{"formula": "Σ85 (920)[001] symmetric tilt grain boundary in fcc Rh", "xc": "GGA-PBEsol", "remark": "the same calculation in r2SCAN missed its lab check", "interfacial energy of the grain boundary [J/m^2]": 1.825}